Computed values

* Be2Si2As3P [C2]: r²SCAN+rVV10 bulk modulus B0 90 GPa
* ordered Mg0.25Zn0.75Se [P-43m]: fully quasi-harmonic phonons in HSE06 (with r²SCAN's k-mesh correction) HSE06 fully quasi-harmonic mean linear CTE at 300 K 7.9 ppm/K
* Mg2ZnO3 [P-3m1]: PBEsol, with HSE06's band energies acoustic-mode share of the resistance to electron transport, to the nearest 5 percent 0.00 %, electron momentum relaxation time 37 fs, μn from full matrix elements, maximum over axes 210 cm² V⁻¹ s⁻¹, thermopower magnitude at an electron density of 10¹⁸ cm⁻³ from the same model 310 μV/K, electron density-of-states effective mass (HSE06) 0.33 mₑ, in-plane (basal) mobility of electrons in a uniaxial crystal 180 cm² V⁻¹ s⁻¹
* HfOs [Pm-3m]: r2SCAN density 17.93 g/cm3, E_compound − E_competing phases -236 meV atom⁻¹, cohesive energy per atom 8.01 eV atom⁻¹, total DOS at the Fermi energy 0.13 per eV per atom
* SnGeO4 [Cmmm]: Boltzmann equation in r²SCAN Wigner coherence term as a fraction of the total lattice thermal conductivity at 300 K (r2SCAN, Boltzmann transport) 0.85 %, highest-to-lowest directional ratio of lattice thermal conductivity κl at 300 K obtained by solving the BTE with r2SCAN force constants 1.50, 300 K lattice thermal conductivity (LTC) in the lowest-κ direction from r2SCAN Boltzmann transport calculations 25.81 W/(m K), mean relative spectral width of the phonon modes at 300 K from Boltzmann transport theory at the r²SCAN level 1.06 %, direction-averaged lattice contribution to the thermal conductivity at 300 K from Boltzmann transport theory at the r2SCAN level 33.30 W/(m K)
* RePd [P4/mmm], (110)-oriented surface: r2SCAN surface energy 2.37 J m-2
* Zr2AsTe2 [R-3m], (0001)-oriented surface: r²SCAN+D4 workfunction 5.02 eV
* SbSiSe [P-1]: r²SCAN+rVV10 density 4.48 g/cm3, E_compound − E_competing phases 111 meV atom⁻¹, cohesive energy per atom 3.58 eV atom⁻¹